{"compound": "InGaZnO4", "space_group": "P2/m", "system": "complex formed by W substituting for In and interstitial O, cation-ordered structure, In site coordinated by 6 O, average distance 2.19 Å, total magnetic moment 1 μB for q = +2 and 0 μB for q = +1, metastable configuration for q = +1", "method": "HSE06", "remark": "one charge is never the lowest (negative U); such values missed their lab check", "structural relaxation energy of the q = +2 state from the atomic positions of the q = +1 state [eV]": 1.33, "Huang–Rhys factor for lattice relaxation after the charge-state change +1 → +2, evaluated in charge state +2": 55, "effective vibrational energy ħΩ of the charge +2 state along the +2/+1 configuration coordinate [meV]": 21, "structural relaxation energy of the q = +1 state from the atomic positions of the q = +2 state [eV]": 1.40, "Huang–Rhys factor for lattice relaxation after the charge-state change +2 → +1, evaluated in charge state +1": 52, "effective vibrational energy ħΩ of the charge +1 state along the +2/+1 configuration coordinate [meV]": 24}
{"compound": "ordered Sc0.125Al0.875N", "space_group": "Cm", "system": "Er substituting for Sc, chemically ordered alloy", "method": "HSE06", "ZPL (e⁻ capture at q = +1) [eV]": 4.90, "lattice relaxation energy for electron capture by the +1 charge state [eV]": 0.76, "mean energy of the phonons coupled to electron capture by a center of charge +1 [meV]": 72, "HR factor S, lower limit (e⁻ capture, charge state +1)": 10.6, "classical activation energy for non-radiative electron capture by a centre of charge +1 [eV]": 5.63, "vertical emission energy for radiative electron capture by the +1 state [eV]": 4.14}
{"compound": "rhombohedral LaAlO3", "space_group": "R-3c", "system": "Ga on La's site", "method": "HSE06", "nearest-neighbour distance dNN of Ga (neighbour: O), charge +2 [Å]": 2.01, "off-centre displacement of the Ga atom at charge +2 [Å]": 0.73, "nearest-neighbour distance dNN of Ga (neighbour: O), charge 0 [Å]": 1.93, "off-centre displacement of the Ga atom at charge 0 [Å]": 0.76, "nearest-neighbour distance dNN of Ga (neighbour: O), charge -2 [Å]": 2.64, "off-centre displacement of the Ga atom at charge -2 [Å]": 0.02}
{"compound": "amorphous In-Ga-Zn-O (In:Ga:Zn = 1:1:2)", "system": "O atom (bonded to 1 In and 2 Ga; 3.37 Å from the defect) at an O vacancy holding one H (charge +1; as H on metal; the missing O was bonded to 2 Ga and 1 Zn; nearest metals Ga at 1.8 Å, Zn at 2.2 Å, Ga at 2.9 Å, Zn at 3.1 Å and Zn at 3.2 Å)", "method": "LAK on r²SCAN geometries", "remark": "such values missed their lab check; a learned potential made the glass; includes a lasting rearrangement of the glass", "¹⁷O quadrupole coupling constant (C_Q) [MHz]": 6.27}
{"compound": "amorphous oxide of In and Ga in the atomic ratio 3:1", "system": "In atom (bonded to 5 O; 3.80 Å from the defect) at an O vacancy holding two H (charge 0; as two H on metals; the missing O was bonded to 4 In; nearest metals In at 2.2 Å, In at 2.2 Å, In at 2.2 Å, In at 2.4 Å and In at 3.7 Å)", "method": "LAK on r²SCAN geometries", "remark": "such values missed their lab check, which had only other elements; a learned potential made the glass", "¹¹⁵In C_Q [MHz]": 276}
{"compound": "amorphous In-Ga oxide (In:Ga = 2:1)", "system": "O atom (of a hydroxyl; neighbours Ga at 1.90 Å (which has 5 O), In at 2.08 Å (5 O); H at 0.987 Å; 0.99 Å from the defect) at interstitial H (charge +1; as a hydroxyl; nearest metals Ga at 2.5 Å, In at 2.7 Å, In at 2.8 Å, Ga at 3.1 Å and In at 3.1 Å), 1 eV broadening, energy scale calibrated to ZnO's measured peak", "method": "r²SCAN with half a core hole", "remark": "not checked against measurements; a learned potential made the glass; includes a lasting rearrangement of the glass", "maximum cross-section σ_max of the 1st of 3 O K-edge absorption peaks [Mb]": 0.84, "oxygen K-edge photoabsorption cross section at peak 2 of 3 [Mb]": 1.41, "O K-edge absorption cross section at the 3rd of 3 peaks [Mb]": 0.47}
{"compound": "baddeleyite-type HfO2", "system": "complex formed by Ba substituting for Hf and interstitial Cu, charge 0, spin 1/2, about C1 symmetry, nucleus: Hf with 7 O at 2.05 to 2.30 Å, 3.8 Å from the atom with the most spin", "method": "PBEsol on HSE06 geometries", "local spin population from Voronoi analysis [electrons]": 0.005}
{"compound": "gas-phase conversion of Ta(OH)3F2 to Ta(OH)4F via protonolysis by H2O with release of HF", "method": "ωB97X-D3(BJ)", "ΔSr(T = 298 K, P = 1 bar) [J/(mol K)]": -17.1, "change in zero-point energy on reaction [kJ/mol]": -2.3}
{"compound": "aqueous oxidation of the Si-Si bond of SiF3-SiH2BH3⁻ (a cluster model of boron-doped silicon) by HO2⁻", "system": "3 additional explicit water molecules, 1 M etchant, stepwise oxidation", "method": "LC-ωPBE-D3(BJ)/SMD//B3LYP-D4", "remark": "this method missed its lab check; continuum solvation is poor at so high a charge", "Gibbs energy change ΔG for forming the prereaction complex from the separated reactants at 25 °C [kJ/mol]": 25.2, "free energy of the adduct intermediate relative to the isolated reactants at 25 °C [kJ/mol]": -10.3, "ΔG‡ of TS2 for Si–O formation with Si–Si cleavage, O–O cleavage and H transfer at 25 °C, measured from the separated reactants [kJ/mol]": 46.8, "free energy of the product complex with respect to the isolated reactants at 25 °C [kJ/mol]": -565.9}
{"compound": "t-Hf0.5Zr0.5O2:Be (P42/nmc) with 3.12% Be on the cation sublattice and 1.56% charge-compensating V_O on the O sublattice", "system": "lattice-matched to the polar phase's (111) plane under 0% biaxial strain, own minimum-energy orientation, cation disorder from a single Zr16Hf15BeO63 SQS", "method": "GGA-PBEsol", "remark": "the same calculation in r2SCAN+rVV10 missed its lab check", "relative energy with respect to the ferroelectric Pca2_1 film [meV per formula unit]": 17.4}
{"compound": "(111) surface of platinum with 25% of its fcc hollows occupied by oxygen in a 2×2 superstructure", "system": "N atom (in C5H4N; bonded to 2 C, and to Pt of the surface) of reacted pyridine (split into C5H4N (on O and Pt) and H (on Pt)), at a coverage of 0.94/nm²", "method": "RPBE ΔSCF on r²SCAN+rVV10 geometries", "remark": "its lab check passed, but had no case like this; other products may be lower", "N 1s binding energy (referenced to the Fermi level, calibrated to one measured line) [eV]": 398.70}
{"compound": "amorphous In-Ga-Zn-O (In:Ga:Zn = 10:1:1)", "system": "In atom (with a share of the trapped electrons; neighbours O at 2.17, 2.30, 2.33 and 2.58 Å; nearest metal In at 3.02 Å; 1.56 Å from the defect) at an O vacancy holding one H (charge -1; as H on metal; the missing O was bonded to 2 In and 1 Ga; nearest metals In at 1.6 Å, In at 2.1 Å, Ga at 2.4 Å, Zn at 3.6 Å and In at 3.9 Å)", "method": "LAK on r²SCAN geometries", "remark": "such values missed their lab check, which had only other elements; a learned potential made the glass; it may ionize in a larger cell; metals trap two of the electrons, and in HSE06 such forms are almost never as stable as charge +1; the sign means little, as η is near 1", "¹¹⁵In C_Q [MHz]": -225, "asymmetry ηQ of the quadrupole coupling tensor": 0.95}
{"compound": "rock salt Al0.67Sc0.33N with Hf on 2.08% of the cation sites and C on 2.08% of the anion sites", "system": "stress-free, one quasi-random Al31Sc16HfCN47 cell", "method": "r²SCAN+rVV10", "cell volume divided by the number of cation sites [Å^3]": 18.93}
{"compound": "amorphous In-Ga-Zn oxide (In:Ga:Zn = 1:3:2)", "system": "O atom (of a hydroxyl; neighbours Ga at 1.83 Å (which has 4 O), Zn at 1.92 Å (4 O); H at 0.981 Å; 0.98 Å from the defect) at interstitial H (charge +1; as a hydroxyl; nearest metals Ga at 2.4 Å, Zn at 2.6 Å, Ga at 2.7 Å, Ga at 2.9 Å and Zn at 3.0 Å), 1 eV broadening, energy scale calibrated to ZnO's measured peak", "method": "LAK with a full core hole on r²SCAN geometries", "remark": "such values missed their lab check; a learned potential made the glass", "E_onset (O K-edge, σ = 0.25 Mb) [eV]": 534.48, "center of mass of the O K-edge XAS spectrum between 528 and 548 eV [eV]": 539.75, "O K-edge NEXAFS peak position (1st of 2) [eV]": 537.4, "O K-edge absorption peak energy (2nd of 2 peaks) [eV]": 545.7}
{"compound": "Ga at the coincidence-site-lattice interface Cu(111)/bcc Ta(110)", "system": "one solute atom per 0.78 nm², with Ta strained 3.1% and -2.7% to fit a 14:10 surface-cell match at 10.2° rotation", "method": "GGA-PBEsol", "remark": "not checked against measurements; an idealized interface, with no sites tried inside the Ta", "ΔE_seg for the most stable segregation site, bulk Cu substitutional reference (negative = attractive) [eV]": -0.14}
{"compound": "boundary diffusion of S in hcp Ru along the (11-24)[1-100] symmetric tilt boundary", "method": "GGA-PBEsol", "remark": "the same calculation in r2SCAN missed its lab check; may depend on the cell's width", "change in diffusion activation energy from bulk to boundary (direction of lowest activation energy) [eV]": -1.07, "Qgb,min − Q_bulk + E_seg [eV]": -3.59}